{"compound": "SnO", "space_group": "Pmn21", "system": "(010) biaxial strain, ε = +2.4%", "method": "rVV10", "lowest optical-branch frequency at the BZ center (negative for an imaginary mode) [cm⁻¹]": 94.58}